DFT results

PET-OMat-S (machine-learned potential) run on CuAg3Cd2Si2Te8 [C2] finished: bulk modulus = 41 GPa
GGA-PBEsol run on RuFeP2 [Pmc21], neutral P-on-Ru antisite, 32-atom cell finished: density of states within about 0.4 eV of the Fermi level = 0.495 states/eV per atom, spin polarisation near the Fermi level = -6.99 %, net spin moment of the cell = 1.105 μB, largest spin moment on one atom = 0.401 μB
r²SCAN run on Br5 Ca4 P1 [C2/m] finished: volume = 31 Å³ per atom
GGA-PBEsol run on Ca2MgCu3As4 [C222], Ag substituting for Cu (4-fold site), 1 in 9 finished: substitution energy = -0.1 eV
GGA-PBEsol run on Ag2 Cu1 Se4 Sn1 [I-4], (100)-oriented surface, film thickness 8.8 Å finished: surface energy = 0.5 J/m²
r²SCAN+D3(BJ) run on Cu1 Ga1 Pd2 Sc4 [R-3m], substitutional Al on the Ga site, 1/4 substitution finished: substitution energy = 0.5 eV
LDA run on wurtzite GaAs, substitutional Cl on the As site, 1/24 substitution (remark: doubtful: it includes the strain energy of another functional's geometry) finished: substitution energy = 1.1 eV
LDA run on N2 Sb1 U2 [P-3m1], (11-20)-oriented surface, film thickness 5.7 Å (remark: doubtful: it includes the strain energy of another functional's geometry) finished: surface energy = 1.5 J/m²
GGA-PBEsol run on ScNiC2, (100) film, about 8 Å thick, with Cu for the outermost Ni finished: density of states within about 0.2 eV of the Fermi level = 0.547 states/eV per atom, spin polarisation near the Fermi level = 21.79 %, largest spin moment on one atom = 0.054 μB
r²SCAN+D3(BJ) run on S3 Sc4 [Cmmm], substitutional Te on the S site (site 1 of 2), 1/12 substitution finished: density of states within about 0.4 eV of the Fermi level = 0.547 states/eV per atom
GAM run on rocksalt AlN, substitutional Mo on the Al site, 1/27 substitution finished: substitution energy = 3.6 eV
r²SCAN run on Cu1 P1 Se1 [Pnma] finished: lattice constant a = 11.51 Å, lattice constant b = 3.735 Å, lattice constant c = 5.401 Å, density = 4.965 g/cm³, mean distance to the nearest neighbour = 2.227 Å, shortest distance between two atoms = 2.195 Å
PET-OMat-S (machine-learned potential) run on Cd4MgZnS6 [P1] finished: transverse speed of sound in a polycrystal = 2.211 km/s, elastic Debye temperature = 254.3 K
GGA-PBEsol run on As2 Ba1 P1 [C2/m], (001)-oriented surface, film thickness 13.5 Å finished: computed smallest direct gap = 0.323 eV
BEEF-vdW run on Al2 As5 B2 In1 [Cm] finished: hole mass (harmonic mean over directions) = 0.343 m_e
r²SCAN run on ordered ZnS0.625Te0.375 [Cm] finished: energy of formation = -0.8 eV per atom
HSE run on As2 Nb3 P1 [Imm2], (010)-oriented surface, film thickness 10.2 Å finished: computed band gap = 0.0 eV
HSE run on Ag1 Co1 F4 [Cmmm], (010)-oriented surface, film thickness 14.5 Å (remark: not the ground state) finished: mean distance to the nearest neighbour = 1.986 Å, distance between the film's outermost nuclei = 13.89 Å, shortest distance between two atoms = 1.813 Å
HSE run on Al1 Mo2 [P-3m1], neutral Al vacancy, Al-rich environment, 27 atoms per supercell (remark: doubtful: it includes the strain energy of another functional's geometry) finished: defect formation energy = 3.2 eV
SCAN+rVV10 run on Ge2 Sb1 Sc4 [I-42d], substitutional Bi on the Sb site, 1/4 substitution (remark: doubtful: it includes the strain energy of another functional's geometry) finished: substitution energy = 0.5 eV
r²SCAN+rVV10 run on ordered Sc0.375In0.125Al0.5N [Cm], neutral Al vacancy (site 2 of 4), calculated in a cell of 32 atoms (remark: doubtful: the moment doesn't fit the electron count, so bands are partly filled on this k-mesh) finished: net spin moment of the cell = 2.75 μB, largest spin moment on one atom = 0.464 μB
SevenNet-l3i5 (machine-learned potential) run on Cu1 F3 Tl1 [I4/mcm] (remark: without LO-TO splitting) finished: top optical phonon = 427 cm⁻¹
r²SCAN run on CaRuFeSi2 [I-4m2], Cu substituting for Fe, 1 in 5 finished: lattice constant a = 4.048 Å, lattice constant c = 9.828 Å, mean distance from the doped site to its 4 nearest neighbours = 2.451 Å, change in volume per atom = 0.243 %
GGA-PBEsol run on fcc Co finished: orbital moment of the most magnetic element = 0.067 μB
HSE12s run on In1 V2 [I4/mmm] finished: computed band gap = 0.0 eV
OFR2 run on In4 Pd3 [C2/m] finished: density of states within about 0.4 eV of the Fermi level = 0.407 states/eV per atom
SevenNet-0 (machine-learned potential) run on Au3 Ca6 Cu5 Sc2 [I4mm] finished: bulk modulus = 54 GPa
optB86b-vdW run on Hg2 Mg1 S1 Se2 [Cmc21], (010)-oriented surface, film thickness 10.9 Å (remark: doubtful: it includes the strain energy of another functional's geometry) finished: surface energy = 0.4 J/m²
GGA-PBEsol run on ordered Cd0.2Zn0.8Se0.8Te0.2 [I-4m2] finished: hole mass (harmonic mean over directions) = 0.190 m_e, shear modulus (Hill average) = 24.22 GPa, Young's modulus (Hill average) = 63.91 GPa, elastic constant C11 = 97.99 GPa, elastic constant C12 = 29.96 GPa
GGA-PBEsol run on Ni1 Ta1 [P63/mmc] finished: density of states within about 0.4 eV of the Fermi level = 1.088 states/eV per atom
HSE run on Ni1 Sb1 Sn1 [Pmn21], (100)-oriented surface, film thickness 10.3 Å (remark: doubtful: it includes the strain energy of another functional's geometry) finished: surface energy = 1.0 J/m²
r²SCAN run on B2 Mg1 S4 [I4/m], neutral S vacancy, vs. pure elements, 56 atoms/cell finished: defect formation energy = 3.7 eV